First-principles data

TlBiS2 in Fd-3m by r²SCAN+rVV10, averaged at 300 K -> avg. mh* 0.19 mₑ
CdInPS in No. 31 by a calculation of effective masses (r²SCAN on HSE06's structure, without spin-orbit coupling) -> avg. mh* 0.39 mₑ, electron density-of-states effective mass 0.11 mₑ, lightest principal electron mass 0.12 mₑ, electron effective mass in the heaviest direction 0.12 mₑ, vertical energy gap from the conduction band edge to the next band up 1.53 eV, hole DOS mass 1.22 mₑ
RbBiF4 (rubidium bismuth fluoride) in No. 36 by r²SCAN, averaged at 300 K -> avg. mh* 1.61 mₑ
LuSeI in No. 59 by r²SCAN+D4, averaged at 300 K -> avg. mh* 0.60 mₑ
CaPbI4 (calcium lead iodide) in No. 51 by r²SCAN, averaged at 300 K -> avg. mh* 0.90 mₑ
SnP2S6 in No. 146 by a calculation of effective masses (r²SCAN on HSE06's structure, without spin-orbit coupling) -> avg. mh* 1.46 mₑ, electron density-of-states effective mass 0.66 mₑ, lightest principal electron mass 0.57 mₑ, electron effective mass in the heaviest direction 1.15 mₑ, vertical energy gap from the conduction band edge to the next band up 2.37 eV, hole DOS mass 5.15 mₑ
K2Mn2AsP in No. 99 by r²SCAN, averaged at 300 K -> avg. mh* 0.78 mₑ
Zn2GaSbO6 in No. 146 by r²SCAN, averaged at 300 K -> avg. mh* 3.37 mₑ
Ba2CdTeO6 in Fm-3m by r²SCAN+rVV10, averaged at 300 K -> avg. mh* 2.46 mₑ
SrPbS2 (strontium lead sulfide) in No. 166 by r²SCAN, averaged at 300 K -> avg. mh* 0.46 mₑ
Tl4V2O7 in R-3m by r²SCAN+rVV10, averaged at 300 K -> avg. mh* 0.82 mₑ
Ba2Sn(BO3)2 in No. 12 by r²SCAN, averaged at 300 K -> avg. mh* 1.31 mₑ
Sr4PbO5 (strontium lead oxide) in No. 87 by r²SCAN, averaged at 300 K -> avg. mh* 0.62 mₑ
AlGeSe in No. 164 by a calculation of effective masses (r²SCAN on HSE06+D3's structure, without spin-orbit coupling) -> avg. mh* 0.39 mₑ, electron density-of-states effective mass 1.43 mₑ, lightest principal electron mass 0.32 mₑ, electron effective mass in the heaviest direction 0.51 mₑ, vertical energy gap from the conduction band edge to the next band up 0.44 eV, hole DOS mass 1.55 mₑ
Cu2FeGaTe4 (copper iron gallium telluride) in No. 115 by r²SCAN+rVV10, averaged at 300 K -> avg. mh* 0.83 mₑ
TlCrO3 in Pnma by r²SCAN, averaged at 300 K -> avg. mh* 3.96 mₑ
ordered InAs0.5P0.5 in No. 156 by a calculation of effective masses (r²SCAN on HSE06+D3's structure, without spin-orbit coupling) -> avg. mh* 0.71 mₑ, electron density-of-states effective mass 0.06 mₑ, lightest principal electron mass 0.06 mₑ, electron effective mass in the heaviest direction 0.07 mₑ, vertical energy gap from the conduction band edge to the next band up 0.42 eV, hole DOS mass 1.30 mₑ
Sr2AlSbO6 in No. 139 by r²SCAN, averaged at 300 K -> avg. mh* 1.88 mₑ
LuBiS2I2 in No. 59 by r²SCAN+D4, averaged at 300 K -> avg. mh* 0.56 mₑ
iron tetraphosphide in No. 14 by PBE, averaged at 300 K -> avg. mh* 0.81 mₑ
NbTe4I in No. 15 by r²SCAN+D4, averaged at 300 K -> avg. mh* 0.79 mₑ
Ca2PbI6 in R-3m by r²SCAN, averaged at 300 K -> avg. mh* 2.74 mₑ
InTeI in Cmc21 by a calculation of effective masses (r²SCAN on HSE06+D3's structure, without spin-orbit coupling) -> avg. mh* 0.59 mₑ, electron density-of-states effective mass 0.23 mₑ, lightest principal electron mass 0.17 mₑ, electron effective mass in the heaviest direction 0.41 mₑ, vertical energy gap from the conduction band edge to the next band up 0.71 eV, hole DOS mass 0.75 mₑ
SrCaSn2O6 in R3 by a calculation of effective masses (r²SCAN on HSE06's structure, without spin-orbit coupling) -> avg. mh* 3.85 mₑ, electron density-of-states effective mass 0.38 mₑ, lightest principal electron mass 0.36 mₑ, electron effective mass in the heaviest direction 0.46 mₑ, vertical energy gap from the conduction band edge to the next band up 3.58 eV, hole DOS mass 12.58 mₑ
LiMnSb in F-43m by r²SCAN, averaged at 300 K -> avg. mh* 1.27 mₑ
BaAg2GeS4 in No. 121 by r²SCAN+rVV10, averaged at 300 K -> avg. mh* 0.56 mₑ
β-tin(II) sulfide by r²SCAN, averaged at 300 K -> avg. mh* 0.13 mₑ; vs measured: SnS (orthorhombic, Pnma): hole mass 0.95 m_e (density-of-states)
InSnSbO6 in No. 149 by a calculation of effective masses (r²SCAN on HSE06's structure, without spin-orbit coupling) -> avg. mh* 3.87 mₑ, electron density-of-states effective mass 0.22 mₑ, lightest principal electron mass 0.22 mₑ, electron effective mass in the heaviest direction 0.24 mₑ, vertical energy gap from the conduction band edge to the next band up 5.00 eV, hole DOS mass 13.08 mₑ
GaAlO3 (gallium aluminum oxide) in No. 160 by a calculation of effective masses (r²SCAN on HSE06's structure, without spin-orbit coupling) -> avg. mh* 1.14 mₑ, electron density-of-states effective mass 0.32 mₑ, lightest principal electron mass 0.30 mₑ, electron effective mass in the heaviest direction 0.36 mₑ, vertical energy gap from the conduction band edge to the next band up 3.88 eV, hole DOS mass 1.94 mₑ
CuHS in No. 4 by r²SCAN+D4, averaged at 300 K -> avg. mh* 1.47 mₑ
scandium oxyiodide in No. 166 by r²SCAN+D4, averaged at 300 K -> avg. mh* 0.69 mₑ
BaAg2S2 in P-3m1 by r²SCAN, averaged at 300 K -> avg. mh* 0.86 mₑ